{"formula": "free pair of neutral zinc and bromine atoms", "case": "lowest-energy state found, μ > 0 for Br(δ+) polarity", "xc": "scalar-relativistic r²SCAN", "μ(R = 2 Å) [D]": -1.18, "μ(R = 2.2 Å) [D]": -2.03}
{"formula": "amorphous InGaZnO4 (cooled at 3 K/ps)", "case": "Ga atom (bonded to 4 O; 3.76 Å from the defect) at an O vacancy holding one H (charge +1; as H on metal; the missing O was bonded to 2 Ga and 1 Zn; nearest metals Ga at 1.7 Å, Zn at 1.8 Å, Ga at 2.1 Å, Zn at 3.6 Å and In at 3.6 Å)", "xc": "r²SCAN", "remark": "such values missed their lab check; a learned potential made the glass; includes a lasting rearrangement of the glass", "⁷¹Ga C_Q [MHz]": -24.5, "quadrupole asymmetry parameter η": 0.75}
{"formula": "polar orthorhombic (Pca21) ZrO2 with Ca on 3.12% of the cation sites and compensating vacancies on 1.56% of the O sites", "case": "(111) film at -1% biaxial strain, one quasi-random Zr31CaO63 cell, lowest unconstrained path found for polarization reversal in 32 formula units", "xc": "r²SCAN+rVV10", "remark": "not checked against measurements", "switching barrier Eb [meV per formula unit]": 27.6}
{"formula": "C at the Σ3 (111)[1-10] symmetric tilt grain boundary (coherent twin) in fcc Cu", "case": "interstitial, 3.01 solute atoms per nm²", "xc": "PBEsol + Landauer transport", "remark": "the same calculation in r2SCAN missed its lab check on pure metals' clean boundaries; the solute hardly binds there; the solute's site lies off the boundary plane", "excess specific resistance relative to the clean boundary [fΩ m²]": 0.35, "RA product [fΩ m²]": 0.379, "mean electron reflectivity [%]": 29.7, "Landauer conductance per unit area [×10¹⁵ S/m²]": 0.7828}
{"formula": "α-Al2O3", "sg": "No. 167", "case": "complex of a carbon substitutional on aluminum and a vacant aluminum site, charge -2, C3 symmetry, local vibrational mode: the 2nd highest of 2, mostly of atoms other than the defect's C", "xc": "PBEsol at r²SCAN's lattice", "remark": "its lab check passed, but had no case like this", "ν_harm [cm-1]": 1077}
{"formula": "(0001) face of β-Si3N4 (6.0 NH2 + 6.0 NH per nm²) after adsorption of 2.7 HCl per nm²", "case": "1.50 nm² surface cell", "xc": "r²SCAN+rVV10", "ΔV_vac relative to the unmodified surface, referenced to the bulk-like potential in the slab interior [eV]": 1.30}
{"formula": "CoSi2 (113) surface", "case": "fluorite-type, no reconstruction, stepped surface with (111) terraces ending in a full Si-Co-Si layer, edge termination ranked third in stability by PBEsol at the midpoint of the chemical potential range, minimum coordination number 4 (on Co), Si-deficient by 1 atom per period with respect to the crystal and its terraces", "xc": "LDA on rescaled PBEsol geometries", "remark": "not checked against measurements", "work function φ [eV]": 4.39}
{"formula": "BHN(C(CH3)(NCH3))(CH3) on a (111)-oriented Ir surface", "xc": "rev-vdW-DF2", "remark": "some starts fell apart, so it may be short-lived", "longest N-C bond length in the adsorbate [Å]": 1.52, "C–C bond length in the adsorbate [Å]": 1.52}